DFT results

Crystal  Symmetry  Functional  Remark  Mixing energy relative to RbN3 and RbP3 in the I4/mcm structure [meV per atom]
Rb2P3N3  Fmmm  r2SCAN meta-GGA  doubtful: the cell and its end members may not have kept one structure  137.5